disilicon dinitride oxide (Si$_2$N$_2$O) (space group #36), vanadium substituting for Si, total spin moment of 0 μB in the +1 charge state and 1 μB in the 0 charge state | DD-r2SCAN (remark: such values missed their lab check) | vertical emission energy for recombination of a conduction band electron with the defect in charge state +1 4.99 eV | vertical photoionization energy for electron emission from charge state 0 6.93 eV | photon energy of vertical emission on hole capture at charge 0, if radiative 1.11 eV | E$_{abs}$ for hole photoemission to the valence band from q = +1 (vertical) 3.06 eV
antipolar o-HfO$_2$ (Pbca) containing 3.12% Al and 3.12% Y on a cation basis plus compensating V_O on 1.56% of the O sublattice, stress-free, Hf$_{30}$AlYO$_{63}$ SQS supercell, one configuration | PBEsol (remark: not checked against measurements) | ΔE relative to the polar Pca2_1 phase -16.2 meV per formula unit
O-site F dopant in amorphous InGaZnO (In/Ga/Zn = 5/1/6), fourfold O site in the pristine host, with Ga at 1.90 Å, Zn at 1.97 and 2.12 Å, and In at 2.11 Å | HSE06 (relaxed in HSE06) (remark: a learned potential made the glass; not checked against measurements; one site in one model) | Fermi level, counted upwards from the conduction band minimum, at which the ion takes two electrons and parts into a neutral O vacancy and a distant ion (charge +1) 0.76 eV
alpha-quartz SiO2 (space group P3221), Ge on Si's site next to Zr on Si's site, charge -1, spin 1/2, about C1 symmetry, nucleus: O with 1 Si at 1.61 Å, 1 Ge at 1.95 Å and 1 Zr at 2.57 Å, 1.95 Å from the atom with the most spin | PBEsol on HSE06 geometries (remark: a lower, rearranged state exists) | a$_{iso}$(¹⁷O) -123 MHz | anisotropic ¹⁷O hyperfine coupling constant b (A∥ = a + 2b) -24.0 MHz | eQV_zz/h at the ¹⁷O nucleus 3.82 MHz | N↑ − N↓ in the atom's Voronoi cell 0.160 electrons
ditantalum nitride (Ta$_2$N) (space group #162), B interstitial, alternative low-energy site, B kicks out a host N atom and occupies its site, coordinated by 6 Ta and 1 N, 0.13 Å from the nearest ideal N position, with host N displaced off-lattice | r2SCAN+rVV10 on rescaled r2SCAN geometries (remark: not checked against measurements; the lowest interstitial has a host atom off its site, which may take a high barrier to reach) | relative energy above the r2SCAN lowest-energy site, where B has 6 Ta nearest neighbors and host N atoms are relaxed off their lattice sites, no ZPE 0.07 eV
MgZn$_7$Se$_8$ (space group #216), Si substituting for Se, ordered alloy, 16e Wyckoff site, 4-fold Zn coordination, average bond length 2.47 Å | HSE06 | PL FWHM (300 K, electron capture, initial charge 0) 0.37 eV
indium gallium zinc oxide (ZnInGaO$_4$) (space group #160), W substituting for In, ordered model, q = +2, 1 unpaired electron(s), no phonon–free-carrier scattering, 1×10²⁰ cm⁻³ defects, direction-averaged | PBEsol (partly with r2SCAN force constants) + T-matrix and Boltzmann transport (remark: the same calculation in r2SCAN missed its lab check on dopants that give free carriers; the defect's scattering is probably a little low; leaves out scattering by the defect's spin or reorientation; the change in the bonds probably reaches beyond the atoms calculated; the real, disordered material conducts heat much less well; probably a little high, from the phonon mesh; sensitive to a small gap between the defect's levels) | relative decrease in lattice thermal conductivity κ$_L$ at 300 K 26 % | additional thermal resistivity at 300 K 16 m K/kW
unpassivated (110) face of rutile-structured GeO$_2$, ordered monolayer of the carboxylic acid C9H18O2 (R-COOH → RCOO* + H*, R = octyl, H* on a surface anion), 2.8 molecules per square nanometre, with 1 in the computational cell | BEEF-vdW on rev-vdW-DF2 geometries (remark: not checked against measurements; sensitive to the slab's thickness) | average reaction energy per adsorbate (uncoated surface and gas as reference, negative = favourable) -1.99 eV
Al$_4$Sb$_3$As (space group #215), Cd substituting for Al, atomically ordered alloy | HSE06 | r$_{min}$(Cd–As), charge state q = -1 2.64 Å | Cd displacement from the ideal lattice site, charge state -1 0.02 Å
anatase TiO2 (space group I41/amd), N on O's site, net spin 0 μB at charge +5 and 1 μB at charge +4 | HISS (remark: it has rearranged away from the named sites; one charge is never the lowest (negative U); an unsure charge correction; the host also self-traps holes; such barriers missed their lab check, and real ones can be far lower) | classical activation energy for hole capture at charge +4, from the CC diagram 0.15 eV | nonradiative hole capture barrier in the Marcus approximation, charge state +4 before capture 0.14 eV
zinc-blende ZnS, Ti substituting for Zn, total spin moment of 1 μB in the +1 charge state and 2 μB in the 0 charge state | HSE06 (remark: such energies were too low in their lab check) | vertical emission energy for recombination of a conduction band electron with the defect in charge state +1 1.12 eV | vertical photoionization energy for electron emission from charge state 0 1.88 eV | photon energy of vertical emission on hole capture at charge 0, if radiative 1.49 eV | E$_{abs}$ for hole photoemission to the valence band from q = +1 (vertical) 2.25 eV
free-standing (-111) slab of monoclinic (P21/c) ZrO$_2$ with 6 cation layers, bare, doped with 2 N for O and 1 O vacancy per 44 Å² cell, dopants in the second cation layer | LDA on r2SCAN+rVV10 geometries (remark: not checked against measurements; includes a move of the O vacancy to the surface) | reaction energy for N doping by NH$_3$ with H$_2$O given off 2.591 eV per N | doping-induced change in the vacuum level difference (dopant-side surface minus opposite surface) -0.42 eV
glassy Y$_2$O$_3$, one He atom, at one cell's bottleneck, in a ring of 3 Y and 3 O atoms, centred 1.92 Å from the nearest atom of the undisturbed glass, closest contact He to O 2.08 Å | r2SCAN+rVV10 (remark: not checked against measurements; a learned potential made the glass; bonds of the glass change) | E$_{TS}$ − E$_{gas}$ for permeation (TS: highest point of the easiest path through the glass, gas: free-gas reference state) 1.39 eV | migration barrier from the lowest-energy site to the highest saddle point on the most favorable path through the glass 0.99 eV | ZPE correction to the permeation barrier 0.08 eV
unfunctionalized GaN(10-10), ordered monolayer of the carboxylic acid C12H22O2 (R-COOH → RCOO* + H*, R = undec-10-enyl, H* on a surface anion), 2.43 molecules per square nanometre, with 2 in the computational cell | optB88-vdW on rev-vdW-DF2 geometries (remark: not checked against measurements) | average reaction energy per adsorbate (uncoated surface and gas as reference, negative = favourable) -4.57 eV
non-crystalline Ga-Zn oxide of metal composition Ga:Zn = 2:1, Ga atom (bonded to 5 O at 1.87 to 2.08 Å), defect-free quenched configuration #5 | LAK on r2SCAN geometries (remark: such values missed their lab check; a learned potential made the glass) | ⁷¹Ga quadrupole coupling C_Q (eQV_zz/h) -19.7 MHz
In-doped Σ7 (321)[-111] symmetric tilt grain boundary in fcc Cu, Cu substitutional site, 2.1 Å off the boundary plane, 1 solute/0.96 nm² | r²SCAN (remark: this method missed its lab check) | impurity segregation energy with respect to the substitutional position in bulk Cu (negative = attractive) -0.34 eV
reaction in water in which peracetic acid oxidizes the Si–Si bond of SiF$_3$–Si(OH)$_3$ (a molecular model of silicon), stepwise oxidation mechanism, 3 additional explicit waters, etchant concentration 1 mol/L | ωB97M-V/SMD//B3LYP-D4 (remark: this method missed its lab check) | in vacuo electronic energy contribution to the free energy of activation at 25 °C -18.6 kJ/mol | implicit-solvent correction to the activation free energy at 25 °C -13.8 kJ/mol | ΔZPE‡ at 25 °C 7.3 kJ/mol | ΔH‡_thermal (25 °C, excl. ZPE) -3.2 kJ/mol | −TΔS‡ at 25 °C 63.5 kJ/mol
amorphous multicomponent oxide with In, Ga and Zn cations in a mole ratio of 1:1:4, Ga atom (bonded to 4 O and 1 H; to 5 O without the defect; 1.85 Å from the defect) at an O vacancy with one H 3.8 Å away (charge -1; as H on metal; the missing O was bonded to 1 In, 1 Ga and 2 Zn; the metals nearest to the vacant site are Zn at 1.6 Å, In at 1.6 Å, Zn at 2.1 Å, Zn at 2.4 Å and Ga at 2.9 Å) | HSE06 on r2SCAN geometries (remark: such values missed their lab check; a learned potential made the glass; it may ionize in a larger cell; metals trap two of the electrons, and in HSE06 such forms are almost never as stable as charge +1) | ⁷¹Ga quadrupole coupling C_Q (eQV_zz/h) -19.2 MHz
cleavage of the Si-N bond in Si(NH$_2$)(OH)$_2$-NHSiH$_3$ (Si3N4 cluster model) by aqueous F⁻ in the presence of NH$_4$⁺, extra explicit H2O: 3, etchant: 1 mol/L, preassociated, mechanism: associative | ωB97M-V/SMD//B3LYP-D4 (remark: this method missed its lab check; the change with temperature is unreliable; probably overstates the barrier, as another protonated group would leave first; ωB97M-V's Si-N barriers are far below those from measured etch rates) | effective activation Gibbs energy at 80 °C (maximum rise above the lowest preceding minimum, reactants and off-path minima included) 62.1 kJ/mol | log10(k$_{Eyring}$/s⁻¹) per bond at 80 °C with 1 mol/L pre-associated etchant 3.7
β-Si3N4(0001) with 6.0 NH2 and 6.0 NH per nm², band of the N-H stretch of hydrogen-bonded NH2 bonded to Si (the lower in wavenumber of 2 such; one mode per cell) at the reacting site after the step N-Hf(NH2)(NMe2)2* + NH3 → N-Hf(NH2)2(NMe2)* + HNMe2 (earlier: Hf(NMe2)4 binds at N-H and loses NMe2 as HNMe2, then NH3 replaces the grafted group's NMe2 with NH2, releasing HNMe2), 1.5 nm² cell | rev-vdW-DF2 (remark: not checked against measurements; the product may have lower forms) | infrared intensity I$_⊥$ (per cell, field perpendicular to the surface plane) 56 km/mol
gas-phase reaction of RhH(PF$_3$)$_3$ with H$_2$ giving the oxidative-addition product RhH$_3$(PF$_3$)$_3$ | PW6B95-D3(BJ)//ωB97X-D3(BJ) (remark: the same calculation in ωB97M-V missed its lab check on activation energies; DFT didn't confirm the whole path) | ΔH$_{TS}$ (298 K, singlet, step 2 of 2, vs. separated reactants) -11.9 kJ/mol
alpha-Al2O3 (space group R-3c), interstitial Ni, charge +1, spin 1/2, about Ci symmetry, nucleus: O with 4 Al at 1.88 to 2.05 Å and 1 Ni at 2.01 Å, 2.01 Å from the atom with the most spin, mean of 4 alike | HSE06 | a$_{iso}$(¹⁷O) -29.3 MHz | anisotropic ¹⁷O hyperfine coupling constant b (A∥ = a + 2b) -6.34 MHz | eQV_zz/h at the ¹⁷O nucleus 1.83 MHz | asymmetry parameter η 0.16 | N↑ − N↓ in the atom's Voronoi cell 0.028 electrons | l = 0 projected spin population in the atom's PAW sphere 0.003 electrons
an N dangling bond (backed by three Ga) with added F near the interface of Al2SiO5 on GaN(0001), 1.2 Å into the GaN from interface 2, the N face, (000-1), of GaN against Al2SiO5 | r²SCAN (remark: one site in one model; a lower structure may be missing; the passivant doesn't stay bonded at the defect; the defect moves or rebonds away from this site; its depth differs with its charge; the same calculation in HSE06 missed its lab check) | E(-1/-2) − E$_V$, with E$_V$ of GaN 1.65 eV
HfZrO4 (space group Pc), N on O's site next to W on Hf's site, polar orthorhombic phase, Hf and Zr in alternate (001) planes, charge 0, spin 1/2, on the O site with 2 Hf and 1 Zr at a mean 2.11 Å, about C1 symmetry, nucleus: Hf with 7 O at 2.02 to 2.31 Å, 3.77 Å from the atom with the most spin | HSE06 (remark: hardly checked against measurements for such a metal; the isotropic part lacks core polarization) | A$_{iso}$(¹⁷⁷Hf) 3.22 MHz | ¹⁷⁷Hf anisotropic hyperfine parameter b (A∥ = a + 2b) 0.69 MHz